Computed values

Crystal & Functional & Remark & Log10 of the desorption rate constant in s⁻¹ (200 °C) & Log10 of the desorption rate constant in s⁻¹ (300 °C) & Log10 of the desorption rate constant in s⁻¹ (400 °C) \\
\hline
SiF$_2$I$_2$ adspecies on the Si termination of Mo$_3$Si(110) & detailed balance with unit sticking on r2SCAN+rVV10//rev-vdW-DF2 & the same calculation in rev-vdW-DF2 missed its lab check on binding energies; some starts fell apart, so it may be short-lived & 0.0 & 2.9 & 4.9 \\
SiCl$_4$_ads on molybdenum (110) & detailed balance with unit sticking on optB88-vdW//rev-vdW-DF2 & the same calculation in rev-vdW-DF2 missed its lab check on binding energies & 8.9 & 10.0 & 10.7 \\